Calculations on Au$_{2}$P$_{2}$Se$_{3}$S (No. 1) with rev-vdW-DF2 (remark: doubtful: it includes the strain energy of another functional's geometry) yield an energy of mixing from AuPS2 and AuPSe2 in the Cm structure of 11.31 meV/atom.
Calculations on Ca$_{2}$OS (No. 166) with HSE06 hybrid DFT yield a density of 2.929 g/cm³, a mean distance to the nearest neighbour of 2.575 Å, a lattice constant a of 3.697 Å, a lattice constant c of 18.42 Å and a mean distance from the Ca site to its 6 nearest neighbours of 2.634 Å.
With r2SCAN meta-GGA, we obtain for VNb$_{2}$TaC$_{4}$ (No. 47) a density of states within about 0.2 eV of the Fermi level of 0.403 states/eV per atom.
With PBE0, we obtain for GaAl$_{4}$As$_{2}$Sb$_{3}$ (No. 119) a calculated band gap of 2.22 eV.
Calculations on HfSnO$_{4}$ (No. 65) (under 3 GPa pressure) with TM yield a volume of 12.2 Å³/atom.
With r2SCAN meta-GGA, we obtain for NbMoGe2 (Imm2) a phonon-limited resistivity at 300 K of 54.0 μΩ cm.
With PET-OMAD-S (machine-learned potential), we obtain for ScGe (Cmcm) a lowest optical phonon at the zone centre (negative if imaginary) of 107.5 cm⁻¹.
Calculations on LaTiPt2Zn (I-4m2) with DFT (PBEsol) yield a density of states within about 0.2 eV of the Fermi level of 1.067 states/eV per atom.
Calculations on BaNiRhP$_{2}$ (No. 119) with HSE06 hybrid DFT (remark: without LO-TO splitting) yield a highest zone-center phonon frequency of 368 cm-1.
With r2SCAN meta-GGA, we obtain for Ta$_{3}$W$_{2}$Nb (No. 123) a lowest optical phonon at the zone centre (negative if imaginary) of 62.02 cm⁻¹.
With r2SCAN meta-GGA, we obtain for Zr$_{2}$SnN (No. 160) (at the lattice parameters of Ti$_{2}$SnN) (remark: doubtful) a resistivity times mean free path, ρλ (along c) of 34.85 10⁻¹⁶ Ω m².
With r2SCAN meta-GGA, we obtain for Heusler TiRu2Sn (Fm-3m) a shear modulus (Hill average) of 122.1 GPa, a Young's modulus (Hill average) of 310.5 GPa, an elastic constant C11 of 391.4 GPa, an elastic constant C12 of 144.2 GPa and an elastic constant C44 of 121.1 GPa.
Calculations on Pd$_{4}$Pt$_{2}$Ge$_{3}$ (No. 38) with HSE06 hybrid DFT (remark: doubtful: the cell and its end members may not have kept one structure) yield an energy of mixing from Pt2Ge and Pd2Ge in the P-62m structure of -36.79 meV/atom.
Calculations on LaSc2Cu (P4mm) with WC yield a calculated band gap of 0.00 eV.
With DFT (PBEsol), we obtain for BaAuZnGe$_{2}$ (No. 107) a bulk modulus of 70 GPa.
With DFT (PBEsol), we obtain for CuCdAlS$_{3}$ (No. 8) (remark: without LO-TO splitting) a highest zone-center phonon frequency of 463 cm-1.
With HSE06+D3(BJ), we obtain for ZrOHI (R-3m) a volume of 15.0 Å³/atom.
With r2SCAN meta-GGA, we obtain for ScVN$_{2}$ (No. 166) (at the lattice parameters of ScTiN$_{2}$) (remark: without LO-TO splitting) a highest zone-center phonon frequency of 617 cm-1.
With MEAM (force field), we obtain for PtNi$_{5}$ (No. 187) ((0001) plane strained biaxially by -1.5%) a volume of 11.7 Å³/atom.
With TASK, we obtain for Na$_{2}$TaSBr$_{5}$ (No. 107) (remark: doubtful) a hole mass (harmonic mean over directions) of 1.620 m_e.
With WC, we obtain for Ti$_{2}$IrGe$_{5}$ (No. 21) (remark: doubtful: it includes the strain energy of another functional's geometry) a formation energy of -0.36 eV/atom.
Calculations on LiCuGa$_{2}$O$_{4}$ (No. 187) with PBEsol+U yield a volume of 10.9 Å³/atom.
Calculations on InNbO$_{3}$ (No. 160) with DFT (PBEsol) yield a calculated smallest direct gap of 0.527 eV.
With DFT-LDA, we obtain for RbCaH$_{2}$F (No. 123) (under uniaxial strain of +0.8% in the [100] direction) an energy relative to the unstrained cell of 0.232 meV/atom and a uniaxial stress, positive in tension of 0.584 GPa.